* In3Ga2Al2P7 (R3m): HSE03 calculated bandgap 1.8 eV
* Al2BeSe2Te2 (P1, No. 1): r²SCANh calculated bandgap 2.9 eV
* CaGe4Ir4Sr (Cmmm, No. 65): DFT-LDA calculated bandgap 0.0 eV
* ScZn2GaAl (Imm2), on the lattice of LaZn2GaAl: rMS-RPBEl calculated bandgap 0.0 eV
* rutile O2Sn (P4_2/mnm, No. 136), under uniaxial strain of +3.6% in the [001] direction: HSE calculated bandgap 2.5 eV [lab value: unstrained O2Sn (P42/mnm): band gap 3.5 eV (approximate)]
* InLaSi2 (P-3m1, No. 164): HSE12 calculated bandgap 0.0 eV
* BrCsF2 (Pnnm, No. 58), (010)-plane biaxial strain: +0.5%: GW (G₀W₀@HSE06) calculated bandgap 8.1 eV
* PtSi2Zr (R-3m, No. 166): HSE calculated bandgap 0.0 eV
* MgNZr3 (Pmmm, No. 47), (100)-plane biaxial strain: -3.6%: HISS calculated bandgap 0.0 eV
* AlCTa2 MAX phase, +2.4% biaxial (10-10) strain at constant perpendicular cell length: PBEsol+SOC calculated bandgap 0.0 eV [lab value: unstrained AlCTa2 (211 MAX phase, P63/mmc): band gap 0 eV (a metal, no gap)]
* AuKS (Pnma, No. 62): GW (G₀W₀@HSE06) calculated bandgap 3.6 eV
* YLuPSbO8 (I-4m2): HSE calculated bandgap 4.8 eV
* HfRu4V3 (P4/mmm, No. 123): OFR2 calculated bandgap 0.0 eV
* AgScSe2 (P3m1, No. 156), in the unit cell of ScAgS2: HSE calculated bandgap 1.7 eV
* InSc2Zn (Fm-3m, No. 225): HISS calculated bandgap 0.0 eV
* AgH2Ti2 (I4/mmm, No. 139), in the unit cell of Ti2FeH2: HSE calculated bandgap 0.0 eV